Crystal; System; Functional; d(Cl_ads–Si_surf), shortest [angstrom]; d(Cl_ads–Ru_surf), shortest [angstrom]
atomic Cl adsorbed on Ru/Si-terminated CsCl-type RuSi(110) precovered with 3.1 Cl per nm²; periodic surface cell of 0.97 square nanometres; rev-vdW-DF2; 2.43; 2.63